Simulation summary

## Ge₃Sb₂Se₂Te₄ (space group Cm, monoclinic), Sb_Se× (site 1 of 2), 33-atom cell, chemical potentials of the pure elements
r2SCAN+rVV10 results
E_f: 0.63 eV